{"compound": "isolated Zn atom on defective free-standing ML GaSe (one V_Se, upper face)", "method": "r²SCAN+rVV10", "remark": "not checked against measurements; a lower state that displaces an atom of the sheet isn't counted", "trans-sheet penetration energy barrier measured from the deepest adsorption or binding site [eV]": 1.85}